DFT results

| formula | case | functional | remark | result |
|---|---|---|---|---|
| amorphous In-Ga mixed oxide with a molar In-to-Ga ratio of 2:1 | In atom (bonded to 5 O; to 6 O without the defect; 2.49 Å from the defect) at interstitial H (charge +1; as a hydroxyl; nearest metals In at 2.5 Å, In at 2.6 Å, Ga at 2.6 Å, In at 2.6 Å and In at 2.7 Å) | HSE06 on r²SCAN geometries | such values missed their lab check, which had only other elements; a learned potential made the glass | quadrupole coupling constant C_Q of ¹¹⁵In 225 MHz |
| cubic AlP | B substituting for P (B_P), charge state -2 | DFT-PBEsol | - | diagonal element of the isotropic on-site force-constant matrix of B 15.0 eV/Å² |